First-principles data

## H₂LiNa (space group P4/mmm), -2% biaxial strain in the (001) plane
r²SCAN results
calculated smallest direct gap: 4.667 eV

## Al₂AsB₂N₃ (space group Pmm2)
rev-vdW-DF2 results
calculated smallest direct gap: 1.245 eV

## O₄SnTe (space group Cmmm)
HSE06@PBE results
calculated smallest direct gap: 2.640 eV

## GeHfO₄ (space group Cmmm), -0.75% uniaxial strain along [010]
HSE06@PBE results
calculated smallest direct gap: 3.224 eV